Simulation summary

Q: What does PBEsol (partly with r²SCAN force constants) + T-matrix and Boltzmann transport give for an interstitial N atom in 4H-SiC (space group P6₃mc, no. 186) (4H polytype, neutral, 1 unpaired electron, 1e20 defects/cm³, averaged over directions) (remark: the same calculation in r2SCAN missed its lab check; leaves out scattering by the defect's spin or reorientation; from a small supercell, whose images affect the defect strongly)?
A: The κ_L (300 K, boundary MFP 20 nm) is 25.0 W/mK, the κ_L (300 K, boundary MFP 100 nm) is 53.3 W/mK and the κ_L (300 K, boundary MFP 1000 nm) is 96.8 W/mK.

Task: estimate the r²SCAN + T-matrix and Boltzmann transport result for P-site O in zinc blende BP (charge 0, 1 unpaired e⁻, defect conc. 1E20/cm³) (remark: this method missed its lab check; leaves out scattering by the defect's spin or reorientation).
Answer: κ_L (300 K, boundary MFP 20 nm) 28.4 W/mK, κ_L (300 K, boundary MFP 100 nm) 68.6 W/mK and κ_L (300 K, boundary MFP 1000 nm) 138 W/mK

Task: estimate the PBEsol (partly with r²SCAN force constants) + T-matrix and Boltzmann transport result for B on Ga's site in ZnInGaO4 (space group R3m) (ordered model, neutral, 1e20 defects/cm³, averaged over directions) (remark: the same calculation in r2SCAN missed its lab check; the real, disordered material conducts heat much less well).
Answer: LTC at 300 K with the defect modelled solely by its mass difference ΔM 22.5 W/mK and lattice thermal conductivity at 300 K with defect scattering from force-constant changes only 19.4 W/mK

Task: estimate the PBEsol (partly with r²SCAN force constants) + T-matrix and Boltzmann transport result for an interstitial Fe atom in diamond (C) (q = -2, without phonon-carrier scattering) (remark: the same calculation in r2SCAN missed its lab check on dopants that give free carriers; rough, as it's largely extrapolated to long waves; from a small supercell, whose images affect the defect strongly).
Answer: 300 K lattice thermal conductivity at a defect density of 1E21 cm-3 134 W/mK

Q: What does PBEsol (partly with r²SCAN force constants) + T-matrix and Boltzmann transport give for Si-site Li in β-Si₃N₄ (space group P6₃/m, no. 176) (defect charge -3, conc. 1E20 cm-3, w/o free-carrier scattering, directional avg.) (remark: the same calculation in r2SCAN missed its lab check on dopants that give free carriers; this method makes the pure crystal's conductivity far too high)?
A: The LTC at 300 K with the defect modelled solely by its mass difference ΔM is 142 W/mK.

Q: What does r²SCAN + T-matrix and Boltzmann transport give for H on As's site in zinc-blende AlAs (space group F-43m) (charge +2, H relaxed off the site, no free-carrier scattering, 1e20 defects/cm³) (remark: this method missed its lab check on dopants that give free carriers; the defect's scattering is probably a little low)?
A: The lattice thermal conductivity at 300 K with defect scattering from force-constant changes only is 23.9 W/mK.

Q: What does r²SCAN + T-matrix and Boltzmann transport give for Mg-site Pb in MgO (space group Fm3̄m, no. 225) (zero net charge) (remark: this method missed its lab check)?
A: The k_L (300 K, defect conc. 1e17 cm⁻³) is 53.7 W/mK, the lattice thermal conductivity κ_L (300 K, 1e18 defects/cm³) is 53.0 W/mK, the lattice thermal conductivity at 300 K for a defect concentration of 1 × 10¹⁹ cm⁻³ is 49.1 W/mK, the 300 K lattice thermal conductivity at a defect density of 1E20 cm-3 is 33.9 W/mK and the 300 K lattice thermal conductivity at a defect density of 1E21 cm-3 is 11.9 W/mK.

Task: estimate the HSE06 (partly with r²SCAN force constants) + T-matrix and Boltzmann transport result for In-site Zr in zinc blende InP (space group F4̄3m, no. 216) (q = +1, without phonon-carrier scattering) (remark: the same calculation in r2SCAN missed its lab check on dopants that give free carriers; the defect's scattering is probably a little low).
Answer: k_L (300 K, defect conc. 1e17 cm⁻³) 71.6 W/mK, lattice thermal conductivity κ_L (300 K, 1e18 defects/cm³) 70.2 W/mK, lattice thermal conductivity at 300 K for a defect concentration of 1 × 10¹⁹ cm⁻³ 60.2 W/mK, 300 K lattice thermal conductivity at a defect density of 1E20 cm-3 33.2 W/mK and 300 K lattice thermal conductivity at a defect density of 1E21 cm-3 13.9 W/mK

Q: What does r²SCAN + T-matrix and Boltzmann transport give for Sb on Ge's site in diamond-cubic Ge (space group Fd-3m) (charge +1, no free-carrier scattering, 1e20 defects/cm³) (remark: this method missed its lab check on dopants that give free carriers)?
A: The κ_L (300 K, boundary MFP 20 nm) is 7.64 W/mK, the κ_L (300 K, boundary MFP 100 nm) is 16.1 W/mK and the κ_L (300 K, boundary MFP 1000 nm) is 29.0 W/mK.

Task: estimate the PBEsol (partly with r²SCAN force constants) + T-matrix and Boltzmann transport result for an interstitial F atom in wurtzite ZnO (-1 charge state, excluding phonon scattering by free carriers, isotropic average) (remark: the same calculation in r2SCAN missed its lab check on dopants that give free carriers; the defect's scattering is probably a little low).
Answer: k_L (300 K, defect conc. 1e17 cm⁻³) 46.4 W/mK, lattice thermal conductivity κ_L (300 K, 1e18 defects/cm³) 46.2 W/mK, lattice thermal conductivity at 300 K for a defect concentration of 1 × 10¹⁹ cm⁻³ 44.9 W/mK, 300 K lattice thermal conductivity at a defect density of 1E20 cm-3 36.2 W/mK and 300 K lattice thermal conductivity at a defect density of 1E21 cm-3 16.9 W/mK

Task: estimate the HSE06 (partly with r²SCAN force constants) + T-matrix and Boltzmann transport result for In-site Ta in zinc blende InAs (charge state +2, free-carrier scattering neglected, defect concentration 1 × 10²⁰ cm⁻³) (remark: the same calculation in r2SCAN missed its lab check on dopants that give free carriers; the change in the bonds probably reaches beyond the atoms calculated; from a small supercell, whose images affect the defect strongly).
Answer: LTC at 300 K with the defect modelled solely by its mass difference ΔM 21.3 W/mK

Task: estimate the HSE06 (partly with r²SCAN force constants) + T-matrix and Boltzmann transport result for Na on Ga's site in α-Ga2O3 (space group R-3c) (charge -2, no free-carrier scattering, averaged over directions) (remark: the same calculation in r2SCAN missed its lab check on dopants that give free carriers; the defect's scattering is probably a little low).
Answer: k_L (300 K, defect conc. 1e17 cm⁻³) 14.7 W/mK, lattice thermal conductivity κ_L (300 K, 1e18 defects/cm³) 14.7 W/mK, lattice thermal conductivity at 300 K for a defect concentration of 1 × 10¹⁹ cm⁻³ 14.6 W/mK, 300 K lattice thermal conductivity at a defect density of 1E20 cm-3 13.7 W/mK and 300 K lattice thermal conductivity at a defect density of 1E21 cm-3 9.68 W/mK

Q: What does r²SCAN + T-matrix and Boltzmann transport give for Al-site Ti in wurtzite AlN (charge 0, 1 unpaired e⁻, defect conc. 1E20/cm³) (remark: this method missed its lab check; leaves out scattering by the defect's spin or reorientation)?
A: The phonon thermal conductivity normal to the c-axis at 300 K is 165 W/mK and the lattice thermal conductivity along the c axis at 300 K is 162 W/mK.

Task: estimate the HSE06 (partly with r²SCAN force constants) + T-matrix and Boltzmann transport result for Au on Si's site in diamond cubic Si (space group Fd-3m) (charge -1, no free-carrier scattering, 1e20 defects/cm³) (remark: the same calculation in r2SCAN missed its lab check on dopants that give free carriers; rough, as its electronic state depends on the k-points; the force constants are rough).
Answer: LTC at 300 K with the defect modelled solely by its mass difference ΔM 61.3 W/mK and lattice thermal conductivity at 300 K with defect scattering from force-constant changes only 65.4 W/mK

Task: estimate the r²SCAN + T-matrix and Boltzmann transport result for N on O's site in α-Al2O3 (space group R-3c) (charge +5, N relaxed off the site, like an interstitial beside a vacancy, no free-carrier scattering, 1e20 defects/cm³, averaged over directions) (remark: this method missed its lab check on dopants that give free carriers).
Answer: LTC at 300 K with the defect modelled solely by its mass difference ΔM 39.5 W/mK

Task: estimate the PBEsol (partly with r²SCAN force constants) + T-matrix and Boltzmann transport result for an interstitial Al atom in zinc blende BAs (charge state +1, free-carrier scattering neglected, defect concentration 1 × 10²⁰ cm⁻³) (remark: the same calculation in r2SCAN missed its lab check on dopants that give free carriers; rough, as its electronic state depends on the k-points; the force constants are rough).
Answer: lattice thermal conductivity at 300 K with defect scattering from force-constant changes only (defect mass neglected) 134 W/mK